Calculated properties

| Compound | System | Theory | Remark | Energy of the molecule beside the bond before it reacts (relative to the free gas and the empty glass) [eV] |
|---|---|---|---|---|
| Nb₂O₅ with an amorphous structure | reaction Nb-O + NH3 → Nb-NH2 + H-O of one molecule with one Nb-O bond, at one 2.05 Å bond picked as typical, with the attacked Nb bonded to 7 O, and the leaving O to 2 Nb at an angle of 110° to the bond | rev-vdW-DF2 on r²SCAN+rVV10 geometries | not checked against measurements; a learned potential made the glass; other bonds change too; the search is unsure in glasses with a metal | -0.59 |
| amorphous SiO_x (x = 1.75) in a supercell of composition Si₄₀O₇₀ | reaction Si-Si + NH3 → Si-NH2 + H-Si of one molecule with one Si-Si bond, at one 2.3 Å bond picked for a low product, with the attacked Si bonded to 3 O and 1 Si, and the leaving Si to 3 O and 1 Si at angles of 110°, 110° and 111° to the bond | rev-vdW-DF2 on r²SCAN+rVV10 geometries | not checked against measurements; the glass is a bond-switching model | 0.02 |
| silicon-rich hydrogenated amorphous silicon nitride (SiN:H) with 13% H (modelled as Si52N56H16) | reaction Si-Si + HCl → Si-Cl + H-Si of one molecule with one Si-Si bond, at one 2.43 Å bond picked for a low transition state, with the attacked Si bonded to 3 N and 1 Si, and the leaving Si to 1 H, 2 N and 1 Si at angles of 106°, 110° and 117° to the bond | r²SCAN on r²SCAN+rVV10 geometries | not checked against measurements; the glass is a bond-switching model | -0.12 |
| amorphous silicon oxycarbide with 9% C and no H (modelled as Si42C10O64) | reaction Si-O + HBr → Si-Br + H-O of one molecule with one Si-O bond, at one 1.67 Å bond picked as typical, with the attacked Si bonded to 3 O and 1 C, and the leaving O to 2 Si at an angle of 131° to the bond | r²SCAN+rVV10 | not checked against measurements; the glass is a bond-switching model | -0.54 |
| amorphous GeSe | reaction Ge-Se + H2 → Ge-H + H-Se of one molecule with one Ge-Se bond, at one 2.53 Å bond picked for a low transition state, with the attacked Ge bonded to 2 Se and 1 Ge, and the leaving Se to 2 Ge at an angle of 99° to the bond | r²SCAN+rVV10 | not checked against measurements; a learned potential made the glass | 0.01 |
| GeSe₂ with an amorphous structure | reaction Ge-Se + HBr → Ge-Br + H-Se of one molecule with one Ge-Se bond, at one 2.39 Å bond picked for a low transition state, with the attacked Ge bonded to 4 Se, and the leaving Se to 2 Ge at an angle of 103° to the bond | rev-vdW-DF2 on r²SCAN+rVV10 geometries | not checked against measurements; a learned potential made the glass; counted from a lower form of the glass | -0.35 |
| densified SiO₂ glass | reaction Si-O + H2 → Si-H + H-O of one molecule with one Si-O bond, at one 1.65 Å bond picked for a low transition state, with the attacked Si bonded to 4 O, and the leaving O to 2 Si at an angle of 123° to the bond | r²SCAN on r²SCAN+rVV10 geometries | not checked against measurements; the glass is a bond-switching model | 0.16 |